Calculated properties

AuBi in P4/mmm, no. 123 by DFT-PBE → volume 24.2 A^3/atom
Al2PAs in P3m1 by PET-OMAD-S (machine-learned potential) → lowest q = 0 optical phonon frequency ν_opt (minus sign if imaginary) 77.95 cm⁻¹
Ta3Ge2Si4 in C2, no. 5 by PET-OMat-S (machine-learned potential) → G_VRH 116.5 GPa, Young's modulus (Voigt–Reuss–Hill average) 284.8 GPa, ν (Hill average) 0.222, longitudinal acoustic velocity (polycrystalline average) 5.808 km/s, polycrystalline transverse sound velocity 3.471 km/s, Debye characteristic temperature from elastic data 460.9 K
GaBP2 in P3m1, no. 156, under biaxial strain of +1% in the (0001) plane by DFT (LDA) → ΔE vs. the undeformed cell 2.480 meV atom⁻¹, average in-plane stress (tensile positive) 2.609 GPa
cubic perovskite strontium hafnate by TASK → conduction-band effective mass 0.50 m_0
ilmenite-type sodium niobate by DFT (r2SCAN) → computed electronic band gap 4.57 eV; vs measured: NaNbO3 (Pbcm): band gap 3.4 eV (photoconductivity)
ScZnInO4 in R3m, no. 160, uniaxial [11-20] strain of -2.4% by DFT-PBEsol → lowest q = 0 optical phonon frequency ν_opt (minus sign if imaginary) 78.16 cm⁻¹
Ge2SbAlSe5 in P3m1, no. 156 by DFT (LDA) → E_form -0.39 eV per atom
LaTiO2Se in P4/mmm, no. 123 by DFT (LDA) → mean density of states in a window of roughly ±0.2 eV centred on E_F 0.398 states/eV per atom
AgCuAl2 in P-6m2, -0.5% biaxial strain in the (0001) plane by PET-MAD-S 1.6 (machine-learned potential) → ΔE vs. the undeformed cell 0.402 meV atom⁻¹, average in-plane stress (tensile positive) -0.878 GPa
europium digermanide in P6/mmm, no. 191, under biaxial strain of +2% in the (0001) plane by PET-OMat-S (machine-learned potential) → ΔE vs. the undeformed cell 6.585 meV atom⁻¹, average in-plane stress (tensile positive) 2.070 GPa
SiSn in F-43m by PET-OMAD-S (machine-learned potential) → volume 26.9 A^3/atom
Mn3Pd3AsP2 in P-62m by optB88-vdW (remark: doubtful: it includes the strain energy of another functional's geometry) → E_form -0.24 eV per atom
Li3Co4O4F3 in I4/mmm, no. 139, under biaxial strain of +2% in the (001) plane by DFT-PBE → magnetic moment 0.85 Bohr magnetons per atom
Ba2TiNbS6 in P-3m1, no. 164, uniaxial [1-100] strain of -0.8% by DFT-PBE (remark: doubtful) → mean density of states in a window of roughly ±0.2 eV centred on E_F 0.108 states/eV per atom
Mn2GaAlGe2 in P4mm, no. 99, under biaxial strain of -2.4% in the (110) plane by DFT-PBEsol → out-of-plane strain ε_⊥ for the (110) orientation 2.136 %